{"compound": "scheelite-type strontium molybdate(VI)", "space_group": "I4₁/a", "system": "(001) facet, 6.1 Å film", "method": "PBE", "surface energy per unit area [J/m^2]": 0.36}
{"compound": "Li₄AgCuSb₂", "space_group": "R3m", "system": "(11-20) facet, 4.6 Å film", "method": "vdW-DF-C09", "remark": "doubtful: it includes the strain energy of another functional's geometry", "surface energy per unit area [J/m^2]": 0.76}
{"compound": "Nb₂CN", "space_group": "P3m1", "system": "(11-20) facet, 6.5 Å film", "method": "r2SCAN", "remark": "doubtful: it includes the strain energy of another functional's geometry", "surface energy per unit area [J/m^2]": 1.56}
{"compound": "B19 MoIr", "space_group": "Pmma", "system": "(001) facet, 14.4 Å film", "method": "PET-OMAD-S (machine-learned potential)", "surface energy per unit area [J/m^2]": 2.65}
{"compound": "MnP-type nickel monosilicide", "space_group": "Pnma", "system": "(001) facet, 11.2 Å film", "method": "PBE", "surface energy per unit area [J/m^2]": 1.87}
{"compound": "TiNbO₄", "space_group": "Cmmm", "system": "(100) facet, 9.9 Å film", "method": "LDA", "remark": "doubtful: it includes the strain energy of another functional's geometry", "surface energy per unit area [J/m^2]": 1.25}
{"compound": "wurtzite indium monophosphide", "system": "(10-10) facet, 14.2 Å film", "method": "Vashishta (force field)", "surface energy per unit area [J/m^2]": 0.50, "expt.": "InP (F-43m): surface energy 0.86 J/m² (single crystal, (110) face, indentation bend fracture)"}
{"compound": "4H-gold", "system": "(0001) facet, 4.8 Å film", "method": "MACE-MPA-0 (machine-learned potential)", "surface energy per unit area [J/m^2]": 0.68, "expt.": "Au (fcc, Fm-3m): mean surface energy 1.4 J/m² (solid surface tension)"}
{"compound": "Ga4AlN3P2", "space_group": "R3m", "system": "(11-20) surface, 5.1 Å film", "method": "PBEsol", "surface energy per unit area [J/m^2]": 0.92}
{"compound": "NbRh", "space_group": "P4/mmm", "system": "(110) facet, 6.0 Å film", "method": "optB88-vdW", "remark": "doubtful: it includes the strain energy of another functional's geometry", "surface energy per unit area [J/m^2]": 2.55}
{"compound": "MgCdTe2", "space_group": "P3m1", "system": "(11-20) surface, 9.1 Å film", "method": "PET-OMat-S (machine-learned potential)", "surface energy per unit area [J/m^2]": 0.22}
{"compound": "L12 Ag₃Au", "system": "(111) facet, 4.8 Å film", "method": "EAM (force field)", "surface energy per unit area [J/m^2]": 0.93}
{"compound": "M'-yttrium orthotantalate", "system": "(010) facet, 10.8 Å film", "method": "LDA", "remark": "doubtful: it includes the strain energy of another functional's geometry", "surface energy per unit area [J/m^2]": 1.03}
{"compound": "ordered TaAs₁.₅P₀.₅", "space_group": "Cm", "system": "(010) facet, 6.7 Å film", "method": "r2SCAN", "remark": "doubtful: it includes the strain energy of another functional's geometry", "surface energy per unit area [J/m^2]": 1.80}
{"compound": "gamma-molybdenum monocarbide", "space_group": "P-6m2", "system": "(11-20) facet, 5.8 Å film", "method": "PBE", "surface energy per unit area [J/m^2]": 3.33}
{"compound": "YTiSi", "space_group": "P4/nmm", "system": "(100) facet, 8.1 Å film", "method": "BLYP", "remark": "doubtful: it includes the strain energy of another functional's geometry", "surface energy per unit area [J/m^2]": 1.35}
{"compound": "TaMoN₂", "space_group": "P-3m1", "system": "(10-10) facet, 9.9 Å film", "method": "PBE", "remark": "doubtful: it includes the strain energy of another functional's geometry", "surface energy per unit area [J/m^2]": 2.02}
{"compound": "Fe₂Co", "space_group": "Fmmm", "system": "(010) facet, 9.9 Å film", "method": "EAM (force field)", "surface energy per unit area [J/m^2]": 1.66}
{"compound": "alpha-PbO2-type titanium(IV) oxide", "system": "(010) facet, 8.4 Å film", "method": "SCAN", "remark": "doubtful: it includes the strain energy of another functional's geometry", "surface energy per unit area [J/m^2]": 1.18, "expt.": "TiO2 (rutile, P42/mnm): mean surface energy 2.2 J/m² (surface enthalpy)"}
{"compound": "MnP (manganese monophosphide)", "space_group": "Pnma", "system": "(100) facet, 7.8 Å film", "method": "PBE", "remark": "doubtful: it includes the strain energy of another functional's geometry", "surface energy per unit area [J/m^2]": 2.63}
{"compound": "ordered Mg₀.₅Zn₀.₅Se", "space_group": "R3m", "system": "(11-20) facet, 12.4 Å film", "method": "PBE", "surface energy per unit area [J/m^2]": 0.36}
{"compound": "wurtzite CdSe", "space_group": "P63mc", "system": "(10-10) surface, 3.7 Å film", "method": "PBEsol", "surface energy per unit area [J/m^2]": 0.27}
{"compound": "CdAs", "space_group": "Pbca", "system": "(001) facet, 8.2 Å film", "method": "r2SCAN", "remark": "doubtful: it includes the strain energy of another functional's geometry", "surface energy per unit area [J/m^2]": 0.44}
{"compound": "PdAuSn₈", "space_group": "C222", "system": "(010) facet, 5.8 Å film", "method": "PBEsol", "surface energy per unit area [J/m^2]": 0.39}
{"compound": "NiFe", "space_group": "P-6m2", "system": "(11-20) facet, 4.9 Å film", "method": "r2SCAN", "remark": "doubtful: it includes the strain energy of another functional's geometry", "surface energy per unit area [J/m^2]": 2.23}
{"compound": "B₂Te₅", "space_group": "I4/m", "system": "(100) facet, 4.0 Å film", "method": "PBE", "surface energy per unit area [J/m^2]": 0.27}
{"compound": "NbAlMo", "space_group": "P3m1", "system": "(11-20) facet, 11.3 Å film", "method": "revPBE", "remark": "doubtful: it includes the strain energy of another functional's geometry", "surface energy per unit area [J/m^2]": 2.12}
{"compound": "ordered Ta₀.₅Nb₀.₅C", "space_group": "P4/mmm", "system": "(110) facet, 6.6 Å film", "method": "LDA", "surface energy per unit area [J/m^2]": 1.92}
{"compound": "NiCu₃", "space_group": "Pmmm", "system": "(110) facet, 4.1 Å film", "method": "PBEsol", "surface energy per unit area [J/m^2]": 1.79}
{"compound": "ordered In₀.₄Al₀.₆P₀.₆As₀.₄", "space_group": "R3m", "system": "(11-20) facet, 4.0 Å film", "method": "revPBE+D3(BJ)", "remark": "doubtful: it includes the strain energy of another functional's geometry", "surface energy per unit area [J/m^2]": 0.90}
{"compound": "ordered Ge₂.₅Si₁.₅C", "space_group": "R3m", "system": "(11-20) facet, 3.6 Å film", "method": "MACE-MPA-0 (machine-learned potential)", "surface energy per unit area [J/m^2]": 0.48}
{"compound": "NiAu", "space_group": "C2/m", "system": "(001) facet, 8.6 Å film", "method": "EAM (force field)", "surface energy per unit area [J/m^2]": 1.32}